First-principles data

ZrNb2MoN4 in Cm, +1% biaxial strain in the (100) plane
functional: DFT-PBE
density of states N(E) averaged over approximately EF ± 0.2 eV: 0.357 states/eV per atom
total energy per atom referenced to zero strain: 3.640 meV/atom
direction-averaged in-plane stress σip (positive for tension): 5.184 GPa

cubic NbP in No. 225
functional: DFT-PBE
ΔEf: -0.65 eV/atom

rhombohedral AlGaAg6F12 in No. 166
functional: DFT-PBE
remark: doubtful: it includes the strain energy of another functional's geometry
ΔEf: -1.73 eV/atom

monoclinic PtHfSe4 in No. 12, constrained to the TiPtSe4 lattice
functional: DFT (LDA)
density of states N(E) averaged over approximately EF ± 0.2 eV: 0.237 states/eV per atom